First-principles data

| Crystal | Case | Theory | Remark | Mean bond length from Mn to the ligand's O [Å] | Mean bond length from Mn to water [Å] | Number of hydrogen bonds donated to the outer waters | Number of hydrogen bonds accepted from the outer waters |
|---|---|---|---|---|---|---|---|
| [Mn(O2)(H2O)4]⁺ in aqueous solution | octahedral, quintet, ligand bound by 2 O; ligand, in any protonation state: peroxide | B3LYP-D4/C-PCM with 12 explicit outer waters | spin-contaminated | 1.885 | 2.161 | 7 | 3 |
| [Mn(H3SiO4)(H2O)5]⁺ in aqueous solution | octahedral, sextet, ligand bound by 1 O, protonated at O ×3; ligand, in any protonation state: silicate | B3LYP-D4/C-PCM with 12 explicit outer waters | - | 2.063 | 2.270 | 11 | 7 |